DFT results

## SrAuGaN (space group P4/nmm)
HSE results
remark: doubtful
electronic DOS in a window of about ±0.2 eV centered on the Fermi energy: 0.192 states/eV per atom

## niobium hemicarbide (Nb2C) (space group P-31m), on the lattice of W2C
HSE results
electronic DOS in a window of about ±0.2 eV centered on the Fermi energy: 0.314 states/eV per atom

## In2Ag2STe3 (space group C2), at 1.5 GPa
r²SCAN results
atomic volume: 30.4 A^3/atom

## AlRhTiMg (space group F-43m)
GGA-PBEsol results
static dielectric constant ε0: 42.1

## TiIn2ZnO6 (space group R3)
r²SCAN results
theoretical energy gap: 2.92 eV

## Pd2Tl3 (space group P-3m1)
PET-OMat-S (machine-learned potential) results
atomic volume: 23.1 A^3/atom

## Al4GaPAs4 (space group Imm2)
r²SCAN results
d_max from Ga to its first coordination shell: 2.456 Å

## Ge2PtSe5S (space group Cm)
r2SCAN+rVV10 results
E_f: -0.33 eV atom⁻¹